Simulation summary

Mg$_{2}$SiGeO$_{6}$ (C2/m) by WC (remark: doubtful: it includes the strain energy of another functional's geometry) -> ΔH$_{mix}$ relative to MgSiO$_{3}$ (Cmcm) and MgGeO$_{3}$ (Cmcm) 9.307 meV atom⁻¹